First-principles data

| Compound | Symmetry | System | Functional | Remark | log10 of the vacancy-to-host-atom ratio at which half of the helium is trapped at 100 °C | log10 of the vacancy-to-host-atom ratio at which half of the helium is trapped at 400 °C | log10 of the vacancy-to-host-atom ratio at which half of the helium is trapped at 800 °C |
|---|---|---|---|---|---|---|---|
| ZrN (zirconium(III) nitride) | Fm-3m, No. 225 | helium trapped by the nitrogen vacancy | r2SCAN | not checked against measurements | -12.3 | -7.4 | -5.1 |